Simulation summary

r²SCAN and r²SCAN+rVV10 run on Sr3As4 (space group Fdd2) (remark: signs depend on the cell's orientation) finished: ionic Pockels coefficient r33 = -1.91 pm/V, ionic Pockels coefficient r42 = -2.06 pm/V, ionic Pockels coefficient r51 = -1.61 pm/V, ionic Pockels coefficient r23 = -0.85 pm/V, ionic Pockels coefficient r13 = -0.64 pm/V